| formula | symmetry | method | result |
|---|---|---|---|
| Rb₃Dy₂TmS₆ | #12 | r2SCAN+rVV10 | ΔHf -2.18 eV per atom |
| V₅Cr₄Pd | #123 | r²SCAN | shear modulus 53.2 GPa; Young's modulus of elasticity 141 GPa; ν 0.33; mass per unit volume 7.21 g/cm^3; modulus of hydrostatic compression 136 GPa; universal elastic anisotropy (AU) 0.72 |